1. amorphous SiO2 with 4.1 Si-CH3 per nm², one impact of a neutral 25 eV Kr atom, incident along the normal, on a line that passes 0.98 Å from H 1.2 Å above the top and 1.54 Å from H 1.4 Å above the top, slab at 0 K: r²SCAN molecular dynamics (remark: not checked against measurements; a longer run might end differently; one trajectory, not a mean; a learned potential made the glass) number of broken bonds remaining in the slab 0.00
2. reconstructed, unterminated monoclinic HfO₂ (001), one impact of a neutral 25 eV Ar atom, θi = 0°, b = 1.65 Å from O at −0.1 Å and 1.17 Å from O at −1.7 Å relative to the top, T_slab = 0 K: r²SCAN molecular dynamics (remark: not checked against measurements; one trajectory, not a mean) number of broken bonds remaining in the slab 0.00
3. initially clean buckled-dimer Si(100)-p(2×2) with 10.2 Cl atoms added per nm², one impact of a neutral 35 eV Ar atom, θi = 0°, b = 1.55 Å from Cl at −0.7 Å and 1.81 Å from Cl at −1.9 Å relative to the top, T_slab = 0 K: r²SCAN molecular dynamics (remark: not checked against measurements; a longer run might end differently; one trajectory, not a mean) count of broken slab bonds among the remaining atoms after relaxation 2, count of newly formed bonds among the remaining slab atoms after relaxation 2
4. rearranged form of bare β-Si3N4(0001), one impact of a neutral 5 eV H atom, incident along the normal, on a line that passes 1.78 Å from N 0.8 Å below the top and 0.46 Å from Si 1.9 Å below the top, slab at 0 K: RPBE molecular dynamics (remark: not checked against measurements; one trajectory, not a mean) number of broken bonds remaining in the slab 0.00
5. Mo(110) + 0.5 ML O (3-fold hollow, 2×1), one impact of a neutral 35 eV Ar atom, impinging along the normal, aimed 0.1 Å from the highest Mo, with the line 1.77 Å from an O atom 1.1 Å over the top and 1.78 Å from an O atom 1.1 Å over the top, surface at 0 K: r²SCAN molecular dynamics (remark: not checked against measurements; one trajectory, not a mean) count of broken slab bonds among the remaining atoms after relaxation 2, count of newly formed bonds among the remaining slab atoms after relaxation 2